Calculated properties

Be24C9N4 [P-3m1] by r2SCAN => volume 7 Å³/atom